First-principles data

B2 lithium auride by r²SCAN → electronic density of states at the Fermi level N(EF) 0.22 per eV per atom
monoclinic magnesium scandium zirconium nitride MgSc2Zr3N6 (C2/m) by r²SCAN → electronic density of states at the Fermi level N(EF) 0.20 per eV per atom
tetragonal Ag9ZnAl2 intermetallic (P4/mmm) by r²SCAN → electronic density of states at the Fermi level N(EF) 0.28 per eV per atom
Zr2NbIr9 (P4/mmm) by r²SCAN → electronic density of states at the Fermi level N(EF) 0.50 per eV per atom
Y3MnRh8 (R3m) by r²SCAN → electronic density of states at the Fermi level N(EF) 0.57 per eV per atom
orthorhombic SrAu10Sn intermetallic (Pmmm) by r²SCAN → electronic density of states at the Fermi level N(EF) 0.37 per eV per atom
tetragonal scandium rhodium iridium silicide ScRhIrSi2 (I-4m2) by r²SCAN → electronic density of states at the Fermi level N(EF) 0.40 per eV per atom
tetragonal Ni12IrPt3 intermetallic (P4/mmm) by r²SCAN → electronic density of states at the Fermi level N(EF) 1.26 per eV per atom